DFT results

rupture of the Si–O linkage of Si(OH)F2-OH by H3PO4 acting together with H3O⁺ in water, microsolvated by 3 additional H2O, c(preassociated etchant) = 1 mol/L, associative path / LC-ωPBE-D3(BJ)/SMD//B3LYP-D4 (remark: this method missed its lab check) / relative Gibbs energy of the post-reaction complex (25 °C, separated reactants as zero) 30.7 kJ/mol